Simulation summary

Q: What does HSE06 hybrid DFT give for Na4Al3Ge3O12I sodalite?
A: The theoretical least direct gap is 4.84 eV, the theoretical band gap with spin-orbit coupling is 4.56 eV and the theoretical least direct gap with spin-orbit coupling is 4.56 eV.

Q: What does r2SCAN shifted to the HSE06 gap give for Mg2VO3(PO4) (space group Cm)?
A: The refractive index at 589 nm (along a) is 1.85, the refractive index at 589 nm (along b) is 1.89 and the refractive index at 589 nm (perpendicular to the ab plane) is 1.91.

Task: estimate the r2SCAN+U result for Ba2UNpO6 (space group P-1).
Answer: sizes of spin moments (with spin-orbit coupling, U) 1.56 μB, sizes of spin moments (with spin-orbit coupling, Np) 2.47 μB and net spin moment (with spin-orbit coupling) 4.77 μB per formula unit

Task: estimate the r2SCAN meta-GGA result for Ba5Nb2O9(O2) (space group C2/c).
Answer: electrons per atom (filled shells, Ba 5p) 5.9, band centre from the valence band top (filled shells, Ba 5p) -11.36 eV, electrons per atom (filled shells, Nb 4d) 2.6, band centre from the valence band top (filled shells, Nb 4d) -3.89 eV, electrons per atom (filled shells, O 2p) 5.0 and band centre from the valence band top (filled shells, O 2p) -2.50 eV

Task: estimate the r2SCAN+U result for calcite-type ferric borate.
Answer: mean Bader basin volume (Fe) 7.5 Å³, mean Bader basin volume (B) 1.4 Å³ and mean Bader basin volume (O) 12.0 Å³

Q: What does r2SCAN meta-GGA give for Ba2PdPtAu6 (space group C2/m)?
A: The quadrupole coupling size (Pd) is 152 MHz and the highest NQR line (Pd) is 44.0 MHz.

Task: estimate the r2SCAN meta-GGA result for Pt4AuZn5 (space group P4/mmm).
Answer: nearest neighbours (Pt–Zn) 2.64 Å and nearest neighbours (Au–Zn) 2.80 Å

Q: What does r2SCAN+U+rVV10 give for RbMnVCl6 (space group C2)?
A: The electrons per atom (filled shells, Cl 3p) is 5.6 and the band centre from the valence band top (filled shells, Cl 3p) is -2.50 eV.